Simulation summary

## La2Au4Al3Si (space group P-4m2, No. 115), Pd_{Au} (site 1 of 3), 1/16 substitution
r2SCAN+D3(BJ)-ATM+SOC results
density of states within about 0.4 eV of the Fermi level: 0.465 states/eV per atom

## Rh2CuAl8 (space group C2/m), (010) surface, 20.4 Å film
DFT-PBEsol results
work function: 4.44 eV

## Tl5Te3 (space group I4/mcm, No. 140), Se_{Te} (10-fold site), 1/12 substitution
DFT-PBEsol results
density of states within about 0.4 eV of the Fermi level: 0.371 states/eV per atom

## BaAu6Ge (space group R-3m, No. 166), (10-10) slab, d_slab = 9.8 Å
DFT-r2SCAN results
work function: 3.75 eV

## CaPt2AlGe (space group P4/nmm)
rev-vdW-DF2 results
density of states within about 0.4 eV of the Fermi level: 0.542 states/eV per atom

## Ba2La4As3N2 (space group I4/mmm, No. 139), (101) slab, d_slab = 14.3 Å
vdW-DF3-opt2 results
density of states within about 0.2 eV of the Fermi level: 0.340 states/eV per atom

## SrPdAuSn2 (space group P4/nmm, No. 129)
rMS-RPBEl results
density of states within about 0.2 eV of the Fermi level: 0.416 states/eV per atom

## SnGeSSe (space group Pmmn, No. 59), (100) slab, d_slab = 4.0 Å
DFT (LDA) results
remark: doubtful: it includes the strain energy of another functional's geometry
surface energy: 0.39 J/m²

## Pd5Au2Te (space group I4/mmm)
DFT-PBEsol results
remark: without LO-TO splitting
top optical phonon: 193 cm⁻¹

## SnGe3 (space group C2/m, No. 12), neutral Sn_{Ge} (site 6 of 6), 32-atom supercell
DFT-r2SCAN results
mean outward shift of the defect site's first shell of neighbours: 0.131 Å
largest shift of a host atom: 0.153 Å

## Au3AgSn2 (space group Cmcm, No. 63)
r2SCAN+SOC results
calculated band gap: 0.00 eV

## ScZrSnC (space group P63mc, No. 186), (11-20) slab, d_slab = 6.7 Å
GAM results
remark: doubtful: it includes the strain energy of another functional's geometry
surface energy: 1.81 J/m²